Calculations on KC2O2N5 (space group P-1) with r2SCAN yield an optical dielectric constant of 2.68, a lowest optical phonon frequency at Γ of 45 cm⁻¹, a highest phonon frequency at Γ with the non-analytical term correction of 1668 cm⁻¹ and an average frequency of the IR-active modes of 96 cm⁻¹. Calculations on Cu2InGaTeS3 (space group #1) (temperature: 600, bands: hse06, carriers: holes, doping: 19) with r²SCAN's bands fitted to HSE06's (without spin-orbit coupling) yield an electronic gap of the bands employed (HSE06 hybrid functional) of 1.39 eV.